We ran DFT-HSE06 on neutral hydrogen at an interstitial site in rhombohedral Cd7S6Se (space group R3m, rhombohedral) (periodic cell with 42 atoms) (remark: doubtful: the k-mesh, or the interpolation on it, may be too coarse) and found that its calculated largest gap near EF is 1.583 eV.
We ran Hartree-Fock on titanium incorporated on the germanium sublattice in β-Ge3N4 (site fraction 1/12) and found that its calculated largest gap near EF is 12.02 eV and its calculated ε(lowest unoccupied) − ε(highest occupied) is 12.02 eV.
When P substituting for Se (site 2 of 6) in Mg3CdZn2Se6 (space group Cm) (1 in 18) is calculated with DFT-HSE06 (remark: doubtful), the calculated largest gap near EF is 1.699 eV and the calculated ε(lowest unoccupied) − ε(highest occupied) is 0.562 eV.
When arsenic incorporated on the sulfur sublattice in orthorhombic Al2BaS2Se2 (space group Cccm, orthorhombic) (site fraction 1/8) is calculated with DD-r²SCANH (remark: doubtful), the calculated largest gap near EF is 2.103 eV.